First-principles data

Calculations on a neutral Co antisite on the Zn site in ZnCo4Sc in F-43m, cubic (supercell size: 24 atoms) with PBEsol yield a D(E) averaged from about 0.4 eV below to about 0.4 eV above E_F of 1.199 states/eV per atom, a spin polarisation in the vicinity of the Fermi level of -60.83 %, a net μ_spin per cell of 20.91 μB and a maximum site-projected spin moment of 1.752 μB. With rev-vdW-DF2, we obtain for Cd substituting for Ca in CaPd3Au2 in P6/mmm (1 in 6) a D(E) averaged from about 0.4 eV below to about 0.4 eV above E_F of 0.602 states/eV per atom. Calculations on VHf3C2As2 in P3m1, trigonal with r2SCAN+SOC yield a D(E) averaged from about 0.4 eV below to about 0.4 eV above E_F of 0.433 states/eV per atom. Calculations on Ca substituting for Ba in InWBa2O6 in Fm-3m, cubic (1 in every 8 substituted) with PBEsol (remark: doubtful: the average over energy may be far from the value at the Fermi level itself, and can even change the other way) yield a D(E) averaged from about 0.4 eV below to about 0.4 eV above E_F of 0.558 states/eV per atom.